1. lone silver atom on a free-standing one-layer 1H-TaS2 membrane with one missing S atom in the top face: rev-vdW-DF2 (remark: not checked against measurements; from below, a trap on the path costs more to leave) crossing barrier from the upper face to the lower face, with the landed adatom as initial state 3.85 eV, bottom-to-top penetration barrier (E_b) from the as-landed adsorbed state 2.85 eV
2. isolated F⁰–Co⁰ atom pair, lowest electronic state found, relative to the separate atoms: scalar-relativistic Hartree-Fock (remark: not checked against measurements) V(r = 0.125 Å) 11671.4 eV, V(r = 0.15 Å) 8424.5 eV, V(r = 0.2 Å) 4773.5 eV, V(r = 0.25 Å) 2966.1 eV, V(r = 0.3 Å) 1984.3 eV, V(r = 0.35 Å) 1387.7 eV
3. HF-adsorbed fluorinated β-Ga2O3(010) (2.9 HF nm⁻², rearranged termination with terminal and bridging F), 1.37 nm² cell: r2SCAN+rVV10 (remark: a rebuilt layer, which a real surface needn't reach) ΔE_vac vs. the unmodified surface (referenced to the potential deep in the slab) -1.12 eV
4. quartz (SiO2) in #154, substitutional C impurity at the O site (CO), net spin 1 μB at charge -1 and 0 μB at charge -2: HISS (remark: one vibration describes it poorly; such barriers missed their lab check, and real ones can be far lower) classical activation energy for electron capture at charge -1, from the CC diagram 0.00 eV, Marcus activation energy for electron capture by the defect in charge state -1 0.01 eV, activation barrier for capture of a hole at charge -2, Marcus model 2.27 eV
5. orthorhombic Hf0.5Zr0.5O2 sandwiched between two TiN(111) electrodes with 5.6 extra O/nm², O atom (bonded to 2 Hf at 2.11 to 2.27 Å and 2 Zr at 2.19 to 2.23 Å; 2.6 Å from the defect's centre; 4.1 Å into the orthorhombic Hf0.5Zr0.5O2 from the electrode's outer plane that the polarization points away from) at interstitial H (2.2 Å into the orthorhombic Hf0.5Zr0.5O2 from the electrode's outer plane that the polarization points away from) in a stack: r2SCAN ΔSCF (remark: atoms' shifts narrowly missed their lab check; one small model of the interface; the oxide has a head-to-head domain wall; the shift's zero is unsure by a few tenths of an eV) core-level O 1s binding-energy shift (relative to the mean line 3 to 5.5 Å from the metal in the orthorhombic Hf0.5Zr0.5O2 without the defect) -0.24 eV
6. phosphorus substituted for silicon at the (112)[1-10] symmetrical tilt grain boundary in C11b-structured MoSi2, substituting on the most compressed Si site, one solute atom per 0.82 nm²: DFT (r2SCAN) (remark: not checked against measurements) E_seg relative to a substitutional site in bulk MoSi2 (negative if bound) -0.08 eV
7. gas-phase dissociation SiEt2 → SiEt + C2H5: PBE0-D3(BJ)//ωB97X-D3(BJ) (remark: not checked against measurements) bond dissociation energy (BDE) at 0 K 2.85 eV
8. gas-phase dissociation CHCl=CHCl → CHClCH + Cl, parent molecule: (Z)-1,2-dichloroethylene: PBE0-D3(BJ)//ωB97X-D3(BJ) (remark: not checked against measurements) bond dissociation energy (BDE) at 0 K 4.03 eV
9. reaction N2* → 2 N* on Si-terminated ZrSi2(021) (axes c < a < b): rev-vdW-DF2 (remark: not checked against measurements) reaction energy with each species adsorbed separately -2.09 eV
10. the gas-phase ion-pair formation e⁻ + CHF2CF2CH2F → CH2FCF2⁻ (as loosely held pieces) + CHF2⁺ + e⁻, parent molecule: 1,1,2,2,3-pentafluoropropane: r2SCAN-D4//ωB97X-D3(BJ) (remark: not checked against measurements) thermodynamic threshold (T = 0 K) 10.38 eV
11. bare Ru(0001), reaction HfCl4 → HfCl3* + Cl* at a full inhibitor layer of methanethiol (bound by MeSH → CH3S* + ½ H2; 6.3 per nm²), less one molecule per cell,, 1.57 nm² cell, gas at 10 Pa: transition-state theory on r2SCAN+rVV10 (remark: not checked against measurements; an unconfirmed saddle; the inhibitors move aside, over an unknown barrier; the product can fall back, so it assumes a further step that takes 1 s; with estimated vibrations) base-10 logarithm of the per-site net rate in s⁻¹ at 150 °C, assuming no competing reactions -1.5, base-10 logarithm of the per-site net rate in s⁻¹ at 250 °C, assuming no competing reactions -1.1, base-10 logarithm of the per-site net rate in s⁻¹ at 350 °C, assuming no competing reactions -0.8
12. cation–anion codoped Pca2₁ HfO2 (La on 6.25% of cation sites, F on 3.12% of anion sites), stress-free, one quasi-random Hf30La2O62F2 cell, single domain, axis 1 the long one and 3 along the polarization as counted from fluorite: DFT (LDA) (remark: not checked against measurements) elastic stiffness constant C44 89 GPa, elastic stiffness constant C55 89 GPa, elastic stiffness constant C66 127 GPa
13. HfRuSi in #189, r2SCAN structure: r2SCAN with spin–orbit coupling average carrier speed at the Fermi level 5.35 ×10⁵ m/s
14. Sn in place of one Mo atom in the top plane of the stepped Mo(321) surface: BEEF-vdW on rescaled rev-vdW-DF2 geometries (remark: the same calculation in rev-vdW-DF2 missed its lab check on pure metals) E_sub (Sn replacing Mo, solid α-Sn and solid Mo references) -1.88 eV, energy of segregation from the corresponding site 4.0 Å deep to this site (negative if favorable) -2.63 eV
15. (0001)-oriented β-Si3N4 with 6.0 NH2 and 6.0 NH surface species per nm², gain peak (mostly the twist of NH2 bonded to two Si; the higher in wavenumber of 2 such) in the infrared difference spectrum (after less before, reacting groups only, field normal to the surface, 20 cm-1 line width) of the step N-MoF5* + N2H4 → N-MoF4(NHNH2)* + HF (earlier: MoF6 binds at N-H and loses F as HF; one surface proton had also moved), 1.5 nm² cell: r2SCAN+rVV10 (remark: not checked against measurements; the product may have lower forms) ΔI_IR gained per cell (equal-height single line) 59 km/mol
16. a-In-Zn-O (cation ratio In:Zn = 1:5), Zn atom (bonded to 4 O; 3.86 Å from the defect) at an O vacancy holding one H (charge -1; as H on metal; the missing O was bonded to 1 In and 3 Zn; nearest metals Zn at 1.8 Å, Zn at 2.2 Å, In at 2.3 Å, Zn at 2.5 Å and Zn at 3.1 Å): LAK on r2SCAN geometries (remark: such values missed their lab check; a learned potential made the glass; it may ionize in a larger cell; metals trap two of the electrons, and in HSE06 such forms are almost never as stable as charge +1) ⁶⁷Zn quadrupole coupling constant (C_Q) -22.1 MHz
17. amorphous InGaZnO4, Zn atom (bonded to 4 O; to 5 O without the defect; 2.58 Å from the defect) at an O vacancy (charge 0; the missing O was bonded to 1 In and 3 Zn; nearest metals In at 1.6 Å, Zn at 1.8 Å, Zn at 2.2 Å, Zn at 2.6 Å and In at 3.2 Å): DFT (r2SCAN) (remark: such values missed their lab check; a learned potential made the glass) ⁶⁷Zn quadrupole coupling constant (C_Q) -25.8 MHz, quadrupolar asymmetry parameter η_Q 0.36
18. gaseous Ir(C2H4)⁺, triplet, cation of: (ethylene)iridium: ωB97X-D3(BJ) Ir–C interatomic distance (central atom to ligand) 2.088 Å
19. amorphous Ga-Zn oxide (Ga:Zn = 2:1), O vacancy holding one H (charge 0; as H on metal; the missing O was bonded to 3 Ga; nearest metals Ga at 1.5 Å, Ga at 2.0 Å, Ga at 2.7 Å, Zn at 2.8 Å and Zn at 3.4 Å): LAK on r2SCAN geometries (remark: not checked against measurements; a learned potential made the glass; this form is never the stable one in HSE06) standard deviation σ of the entire In, Ga and H hyperfine pattern in ESR 42.3 mT, overall ESR hyperfine broadening from In, Ga and H nuclei (standard deviation σ, single dominant nucleus excluded) 3.8 mT, spin-density participation ratio normalised to a cell of about 170 atoms 0.040
20. InAs, substitutional Sc impurity at the In site (ScIn), neutral, 1e20 defects/cm³: r2SCAN + T-matrix and Boltzmann transport (remark: this method missed its lab check; the host's gap nearly or wholly closes in this functional) lattice thermal conductivity κ_L at 300 K in the mass-only approximation for defect scattering 20.4 W m⁻¹ K⁻¹, lattice thermal conductivity at 300 K with defect scattering from force-constant changes only 16.6 W m⁻¹ K⁻¹
21. a-In–Ga–Zn–O with cation ratio In:Ga:Zn = 1:4:1, In atom (neighbours O at 2.10, 2.13, 2.13, 2.16 and 2.27 Å; nearest metal Ga at 3.26 Å; 5.17 Å from the defect) at an O vacancy (charge +1; the missing O was bonded to 1 Ga and 2 Zn; nearest metals Zn at 1.6 Å, Ga at 2.0 Å, Zn at 2.2 Å, Ga at 3.2 Å and In at 3.6 Å): HSE06 on r2SCAN geometries (remark: a learned potential made the glass; this form is never the stable one in HSE06) site-projected s spin magnetisation (PAW sphere) 0.003 electrons, n_p↑ − n_p↓ within the atomic PAW sphere 0.002 electrons, atomic d spin population ρ_d within the PAW radius 0.001 electrons
22. bare CoSi2(111), ending in a Si-Co-Si trilayer, Si atom (in SiH3; bonded to 3 H, and to Co and Si of the surface) of reacted Si2H6 (split into SiH3 (on Co) and SiH3 (on Co and Si)), coverage 0.91 per nm²: r2SCAN ΔSCF on r2SCAN+rVV10 geometries (remark: its lab check passed, but had no case like this; other products may be lower) BE(Si 2p3/2) relative to the Fermi edge with single-line experimental calibration 99.90 eV, Si 2p3/2 binding energy shift relative to the substrate peak 0.51 eV, initial-state Si 2p3/2 chemical shift referenced to the substrate signal 0.06 eV, Si 2p3/2 core-level shift from the substrate line (final-state part only) 0.45 eV
23. the reaction CHCHCC* → CHCCC* + H* on Al-terminated Al3Ta(110): harmonic transition-state theory on rev-vdW-DF2 (remark: this method missed its lab check on barriers; the surface itself rearranges) log10 of the rate constant of the forward reaction in s⁻¹ at 200 °C -7.2, log10 of the rate constant of the forward reaction in s⁻¹ at 300 °C -3.7, log10 of the rate constant of the forward reaction in s⁻¹ at 400 °C -1.2, log10 of the reverse rate coefficient in s⁻¹ per surface site at 300 °C, for unit coverages of the reacting species 6.9
24. an isolated pair of neutral Nb and Mo atoms, lowest electronic state found, the interaction energy over the bare nuclei's repulsion: scalar-relativistic r2SCAN (remark: not checked against measurements) screening function Φ(R = 1.3 Å) 0.00182, screening function Φ(R = 1.4 Å) 0.00102, screening function Φ(R = 1.5 Å) 0.000485, screening function Φ(R = 1.6 Å) 0.000146, screening function Φ(R = 1.8 Å) -0.000155, screening function Φ(R = 2 Å) -0.000242
25. an isolated pair of neutral Ne and Fe atoms, lowest electronic state found, positive if the Fe end is positive: scalar-relativistic r2SCAN electric dipole moment μ(r = 2.8 Å) -0.61 D
26. 3-layer stack of H-MoTe2 in AbA BcB CaC stacking, sites lettered from the bottom, anions in capitals: r2SCAN+rVV10 (remark: not checked against measurements) CBM weight on layer 2 from the bottom 0.00 %, CBM weight on layer 3 from the bottom 0.00 %
27. cluster of 5 copper atoms on a (0001)-oriented 4H-SiC substrate passivated with one H per uppermost Si atom, lowest heaped or upright form: r2SCAN+rVV10 smallest Cu-Cu separation within the cluster 2.31 Å, closest contact with a surface H atom 1.57 Å, cluster charge by Bader (QTAIM) partitioning 0.21 e, cluster net spin magnetic moment from Hirshfeld analysis 0.5 μB, cluster adhesion energy referenced to the unrelaxed gas-phase cluster in its supported shape (positive means bound) 1.90 eV
28. polar orthorhombic (Pca21) HfO2 with Ti on 6.25% of the cation sites, (001) film at -2% biaxial strain, one quasi-random Hf30Ti2O64 cell: r2SCAN+rVV10 (remark: not checked against measurements) mean strain-clamped static permittivity, electronic plus ionic 21.0, out-of-plane static relative permittivity of the film, strain-clamped 21.9, mean electronic dielectric constant 4.89, long-axis (a) static dielectric constant, strain-clamped 18.8, ε_22^S (static) 22.3, low-frequency dielectric constant along [001], the polar axis, at constant strain 21.9
29. H2O2 adsorbed on amorphous HfO2 with 6.7 OH per nm², coverage 0.84 per nm², intact: RPBE-D3//r2SCAN+rVV10 (remark: not checked against measurements; one small patch, and a learned potential made the glass) adsorption energy E_ads (negative = exothermic) -0.97 eV
30. c-In2O3, substitutional Sb impurity at the In site (SbIn), S6-symmetric In site, charge +2, no free-carrier scattering, 1e20 defects/cm³: r2SCAN + T-matrix and Boltzmann transport (remark: this method missed its lab check on dopants that give free carriers; the defect's scattering is probably a little low) average rate of phonon scattering by defects at 0.5 THz 0.0060 ns⁻¹, average rate of phonon scattering by defects at 1 THz 0.096 ns⁻¹, average rate of phonon scattering by defects at 1.5 THz 0.52 ns⁻¹, average rate of phonon scattering by defects at 2 THz 1.8 ns⁻¹, average rate of phonon scattering by defects at 3 THz 17 ns⁻¹, average rate of phonon scattering by defects at 4 THz 43 ns⁻¹
31. O-atom loss on electron ionization of gaseous PbOCl (products: PbCl⁺ + O + 2 e⁻): ωB97M-V//ωB97X-D3(BJ) (remark: not checked against measurements) thermodynamic threshold (T = 0 K) 10.06 eV
32. a-In-Zn-O (cation ratio In:Zn = 1:1), In atom (bonded to 5 O; to 6 O without the defect; 3.88 Å from the defect) at an O vacancy (charge +2; the missing O was bonded to 4 In; nearest metals In at 1.8 Å, In at 2.3 Å, In at 2.7 Å, In at 2.7 Å and In at 3.4 Å): DFT (r2SCAN) (remark: not checked against measurements; a learned potential made the glass; the structure isn't a minimum in HSE06; includes a lasting rearrangement of the glass; without the cell's charged background, about 0.2 eV higher per unit of positive charge; with the core hole its sign may differ) ΔE_B(In 1s, initial state) with respect to the pristine-film In average 0.37 eV, In 1s binding energy shift in the initial-state approximation, relative to the same atom without the defect 0.02 eV